DFT results

1. rhombohedral Ge2 Mg1 O6 Sn1 (space group R3), Ga_Ge (site 2 of 2), 1 in 8: DFT-PBEsol substitutional energy 0.3 eV
2. tetragonal Ge4 Ir1 Pt1 (space group I41/amd), (110) face, 8.4 Å film: DFT-PBEsol WF 4.8 eV
3. rhombohedral Ca1 I1 N1 Sr1 (space group R-3m), (11-20) face, 9.6 Å film: DFT-HSE06 conduction band minimum below the vacuum level 2.0 eV
4. monoclinic Ge1 In1 S4 Y1 (space group P21), Sc_Y, 1 in 4: DFT-r2SCAN calculated widest DOS gap near the Fermi level EF 1.670 eV, calculated HOMO-LUMO energy gap ΔEHL 1.670 eV